Simulation summary

GW (G0W0@PBE) run on Y₂InN₃ (P3̄m1, trigonal), using the Sc₂InN₃ cell parameters finished: calculated direct band gap = 2.429 eV
HSE06@PBE run on rutile SnO₂ (P4₂/mnm, tetragonal), [100]–[001] shear strain: +2.25% finished: calculated direct band gap = 2.376 eV [experiment: SnO2 (P42/mnm): band gap 3.6 eV (n-type)]
DFT (LDA) run on PbSrTi₂O₆ (P4mm, tetragonal), using the BaSrTi₂O₆ cell parameters finished: calculated direct band gap = 2.394 eV
DFT (LDA) run on BiTeF (P6₃mc, hexagonal) finished: calculated direct band gap = 1.333 eV
HSE03 run on Cd₄PTe₂Br (Pmm2, orthorhombic), ε_[100] = +2.4%, uniaxial finished: calculated direct band gap = 0.965 eV
PBE0@PBE run on BaSr₂Sn₃O₉ (P4/mmm, tetragonal) finished: calculated direct band gap = 4.338 eV
HSE06@PBE run on Ga₂AlAs₃ (Imm2, orthorhombic), ε = +1.6% along [010], all other strain components zero finished: calculated direct band gap = 1.217 eV
GW (G0W0@PBE) run on La₂SSe₂ (P6̄m2, hexagonal), -1% biaxial strain parallel to (101̄0) finished: calculated direct band gap = 2.469 eV
HSE06@PBE run on HfSiO₄ (I4̄m2, tetragonal), (001) biaxial strain, ε∥ = +1.5%, ε⊥ = 0 finished: calculated direct band gap = 5.925 eV
DFT-r2SCAN run on Sc₂InN₃ (P3̄m1, trigonal), +1% biaxial strain parallel to (101̄0) finished: calculated direct band gap = 1.827 eV
PBE0@PBE run on K₃Ta₂NbO₉ (P4/mmm, tetragonal), [100]–[001] shear strain: +2.25% finished: calculated direct band gap = 4.706 eV
GW (G0W0@PBE) run on KNbO₃ (P4mm, tetragonal) finished: calculated direct band gap = 3.748 eV